First-principles data

According to r2SCAN, CuFeCr4S8 (F-43m) has a mean phonon frequency of 245 cm-1, a Debye temperature of the mean phonon frequency of 470 K, a widest phonon gap of 0 cm-1, a zero point energy of 45.6 meV/atom and an isochoric specific heat at 298 K of 0.527 J/(g K).

According to r2SCAN + SOC, electrons in Ag2BeSnS4 (I-4) has a Seebeck coefficient at 300 K (doping 1e+18 per cm³) of -300 μV/K, a Seebeck coefficient at 300 K (doping 1e+19 per cm³) of -127 μV/K and a Seebeck coefficient at 300 K (doping 1e+20 per cm³) of -35 μV/K.

At the r2SCAN level, NaCrSe₂ (R3̄m, No. 166) (temp. 300 K) shows a median speed (heat carriers along the worst direction) of 1.1 km/s and a median lifetime (heat carriers along the worst direction) of 5.9 ps.

At the r2SCAN and r2SCAN+rVV10 level, CsHg₅Cl₁₁ (C2/m, No. 12) shows a static permittivity of 11.9.

According to r2SCAN, MgTaN₂ (I4₁/amd, No. 141) has a mean phonon frequency (Mg) of 353 cm-1, a mean phonon frequency (Ta) of 137 cm-1 and a mean phonon frequency (N) of 533 cm-1.

According to r2SCAN + SOC, p-type carriers in Fe₃Al₂Si₄ (Cmcm, No. 63) (remark: The undoped crystal's own electrons and holes change the coefficient by 10 μV/K or more up to 10²¹ per cm³ at 300 K, up to 10²¹ at 600 K and up to 10²¹ at 900 K, and the second set's often at heavier doping and lower temperature too. Those values hang on the overlap, and on giving electrons and holes the same relaxation time) has a Seebeck coefficient at 900 K (doping 1e+18 per cm³) of 5 μV/K, a Seebeck coefficient at 900 K (doping 1e+19 per cm³) of 5 μV/K, a Seebeck coefficient at 900 K (doping 1e+20 per cm³) of 5 μV/K and a Seebeck coefficient at 900 K (doping 1e+21 per cm³) of 4 μV/K.

According to r2SCAN + SOC, BaSn₂S₃ (P2₁/m, No. 11) has a undoped carriers of each sign (900 K) of 8.6e+15 per cm³.

According to r2SCAN, Ca₃RhO₆ (R3̄, No. 148) has a vibrational free energy (50 K) of 62 meV/atom, a vibrational free energy (100 K) of 61 meV/atom, a vibrational free energy (200 K) of 53 meV/atom, a vibrational free energy (298 K) of 37 meV/atom, a vibrational free energy (600 K) of -49 meV/atom and a vibrational free energy (1000 K) of -220 meV/atom.

According to PBEsol+U, EuCl3 (P21/m) has a strongest infrared line of 159 cm-1, a strongest infrared line's intensity of 297 km/mol, a total infrared intensity of 735 km/mol and a highest polar longitudinal frequency of 262 cm-1.

According to r2SCAN, LaTiSbO₆ (P312, No. 149) (temp. 600 K) has a lattice thermal conductivity of 2.7 W/(m K), an isotopically pure lattice thermal conductivity of 2.7 W/(m K), a lattice thermal conductivity in 100 nm grains of 2.3 W/(m K), a lattice thermal diffusivity of 0.94 mm²/s, an isochoric heat capacity of 2.81 MJ/(m³ K) and a heat capacity weighted anharmonic linewidth percent of frequency of 4.5.

According to r2SCAN+rVV10, ZnIn₂TeS₃ (P2/m, No. 10) (remark: without LO-TO splitting) has a top optical phonon of 355 cm⁻¹.

At the r2SCAN level, AuAsO4 (C2/c) (at 600 K) shows a lattice thermal conductivity of 3.8 W/(m K), an isotopically pure lattice thermal conductivity of 3.8 W/(m K), a lattice thermal conductivity in 100 nm grains of 2.9 W/(m K), a lattice thermal diffusivity of 1.6 mm²/s, an isochoric heat capacity of 2.44 MJ/(m³ K) and a heat capacity weighted anharmonic linewidth percent of frequency of 3.9.

According to r2SCAN, CaCu₂SiSe₄ (I4̄2m, No. 121) (remark: signs depend on the cell's orientation) has a piezoelectric strain coefficient (d14) of -11.9 pC/N and a piezoelectric strain coefficient (d36) of -87.0 pC/N.

According to r2SCAN+rVV10, K₂CuTaSe₄ (Fddd, No. 70) (temp. 300 K) has a frequency below which heat is carried in 100 nm grains (50%) of 34 cm-1 and a frequency below which heat is carried in 100 nm grains (90%) of 73 cm-1.

According to r2SCAN, RbSc(SeO₃)₂ (P6₃mc, No. 186) (remark: signs depend on the cell's orientation) has an electrons' part of the Pockels coefficient (r33) of 0.61 pm/V, an electrons' part of the Pockels coefficient (r51) of 0.14 pm/V and an electrons' part of the Pockels coefficient (r13) of 0.11 pm/V.

At the r2SCAN level, Sc₂InS (R3m, No. 160) shows a plasma energy of 3.5 eV, a root mean square Fermi speed of 0.46 ×10⁶ m/s, a coupling weighted logarithmic mean phonon energy of 13 meV, a coupling weighted root mean square phonon energy of 20 meV, a lambda times mean square phonon energy of 120 meV² and a phonon energy below which half of lambda lies of 14 meV.

At the r2SCAN level, HfGeSe (P4/nmm, No. 129) (remark: may be too low, without LO-TO splitting) shows a highest phonon frequency of 245 cm-1.

At the r2SCAN level, AgZn3InS5 (P1) shows a largest longitudinal e of 0.28 C/m², a largest longitudinal d of 3.8 pC/N, a largest shear d of 6.7 pC/N, a size of hydrostatic d of 0.6 pC/N, a largest longitudinal g of 46.4 mV m/N and a largest thickness coupling k2 of 0.7 %.

According to r2SCAN, CuAl₂Cr₃Se₈ (R3m, No. 160) has a vibrational free energy (50 K) of 35 meV/atom, a vibrational free energy (100 K) of 32 meV/atom, a vibrational free energy (200 K) of 15 meV/atom, a vibrational free energy (298 K) of -12 meV/atom, a vibrational free energy (600 K) of -137 meV/atom and a vibrational free energy (1000 K) of -362 meV/atom.

According to PBEsol, CuAu-I-type MnPd has a current weighted mean free path at 300 K of 43 nm and a size of the currents spin polarisation of 0.0 %.

At the r2SCAN level, SrSnGeO₅ (C2/c, No. 15) (temp. 600 K) shows a lattice thermal conductivity (a) of 2.3 W/(m K), a lattice thermal conductivity (b) of 2.2 W/(m K) and a lattice thermal conductivity (c) of 2.0 W/(m K).

At the r2SCAN + SOC level, conduction electrons in AgAlSiTe₄ (I4̄, No. 82) shows a Seebeck coefficient at 300 K (doping 1e+18 per cm³) of -402 μV/K, a Seebeck coefficient at 300 K (doping 1e+19 per cm³) of -212 μV/K, a Seebeck coefficient at 300 K (doping 1e+20 per cm³) of -70 μV/K and a Seebeck coefficient at 300 K (doping 1e+21 per cm³) of -30 μV/K.

According to HSE06 + SOC, conduction electrons in BaSn (Cmcm, No. 63) has a Seebeck coefficient at 300 K (doping 1e+18 per cm³) of -3 μV/K, a Seebeck coefficient at 300 K (doping 1e+19 per cm³) of -3 μV/K, a Seebeck coefficient at 300 K (doping 1e+20 per cm³) of -4 μV/K and a Seebeck coefficient at 300 K (doping 1e+21 per cm³) of -13 μV/K.

At the r2SCAN+rVV10 level, low-temperature germanium disulfide (Fdd2, No. 43) (temp. 300 K) shows a median free path (heat carriers) of 9.7 nm, a median speed (heat carriers) of 1.6 km/s and a median lifetime (heat carriers) of 6.2 ps.

At the r2SCAN+U level, Ba₂FeUO₆ (Fm3̄m, No. 225) shows an energy above hull of 0.0 meV/atom and a density of 7.50 g/cm³.

At the r2SCAN+rVV10 level, Tl2SiS3 (P-1) shows a vibrational free energy (50 K) of 33 meV/atom, a vibrational free energy (100 K) of 26 meV/atom, a vibrational free energy (200 K) of -1 meV/atom, a vibrational free energy (298 K) of -38 meV/atom, a vibrational free energy (600 K) of -192 meV/atom and a vibrational free energy (1000 K) of -454 meV/atom.

According to r2SCAN+U and HSE06, ZnCr₂VO₆ (P1, No. 1) (remark: signs depend on the cell's orientation) has a piezoelectric strain coefficient (d11) of 0.8 pC/N, a piezoelectric strain coefficient (d12) of -3.3 pC/N, a piezoelectric strain coefficient (d13) of 0.0 pC/N, a piezoelectric strain coefficient (d14) of 2.3 pC/N, a piezoelectric strain coefficient (d15) of -9.7 pC/N and a piezoelectric strain coefficient (d16) of -2.9 pC/N.

At the r2SCAN + SOC level, Ag₅PTe₂S₄ (Amm2, No. 38) (remark: The undoped crystal's own electrons and holes change the coefficient by 10 μV/K or more up to 10²⁰ per cm³ at 300 K, up to 10²¹ at 600 K and up to 10²¹ at 900 K, and the second set's often at heavier doping and lower temperature too. Those values, of which some even have their sign reversed, hang on the overlap, and on giving electrons and holes the same relaxation time. r2SCAN can close a real gap. HSE06 gives these bands a gap of 0.16 eV) shows a undoped conductivity over relaxation time (300 K) of 11 ×10¹⁸ per Ω m s, a undoped conductivity over relaxation time (600 K) of 23 ×10¹⁸ per Ω m s and a undoped conductivity over relaxation time (900 K) of 37 ×10¹⁸ per Ω m s.

At the r2SCAN level, BaSbO₂Cl (Cmcm, No. 63) shows a mean phonon frequency (Ba) of 98 cm-1, a mean phonon frequency (Sb) of 169 cm-1, a mean phonon frequency (O) of 394 cm-1 and a mean phonon frequency (Cl) of 130 cm-1.

According to r2SCAN, Ca₃CuRhO₆ (C2/c, No. 15) has a mean phonon frequency (Ca) of 207 cm-1, a mean phonon frequency (Cu) of 211 cm-1, a mean phonon frequency (Rh) of 268 cm-1 and a mean phonon frequency (O) of 396 cm-1.

According to r2SCAN+U, SrZnNiF₆ (P3̄1c, No. 163) has an isochoric specific heat at 298 K of 0.600 J/(g K).

At the r2SCAN level, BaZrSi₂O₇ (P2₁/c, No. 14) (temp. 600 K) shows a frequency below which heat is carried in 100 nm grains (50%) of 55 cm-1 and a frequency below which heat is carried in 100 nm grains (90%) of 249 cm-1.